Computed values

At the r2SCAN level, HgMg3Te2Se2 [Amm2] shows a ΔHf of -0.98 eV atom⁻¹.

According to PBEsol, Ag5Sn [R32] has a ΔHf of -0.04 eV atom⁻¹.

At the PBEsol level, SrGeSSe [P4/mmm] shows a ΔHf of -1.06 eV atom⁻¹.

At the PET-OMat-S (machine-learned potential) level, NbNi6Cd [P4/mmm] shows a ΔHf of -0.12 eV atom⁻¹.

At the LDA level, GaAsO3 [R3m] shows a ΔHf of -1.73 eV atom⁻¹.

According to revTPSS, Ti2Pt2GeSi [R3m] has a ΔHf of -0.86 eV atom⁻¹.

At the LAK level, LaPtIrGe2 [I-4m2] shows a ΔHf of -0.83 eV atom⁻¹.

According to PET-OMat-S (machine-learned potential), Ca2Ni3 [P-3m1] has a ΔHf of -0.12 eV atom⁻¹.

At the r2SCAN level, TlSrBr3 [R3c] shows a ΔHf of -1.93 eV atom⁻¹.

At the SCAN level, BaMg2Cu [R3m] (remark: doubtful: it includes the strain energy of another functional's geometry) shows a ΔHf of -0.02 eV atom⁻¹.

At the WC level, LiScIrAs [F-43m] shows a ΔHf of -0.76 eV atom⁻¹.

According to r2SCAN, LaZnGa [Imm2] has a ΔHf of -0.61 eV atom⁻¹.